Calculations on SiTe in P-3m1 with MS-PBEl yield an electronic DOS in a window of about ±0.4 eV centered on the Fermi energy of 0.218 states/eV per atom.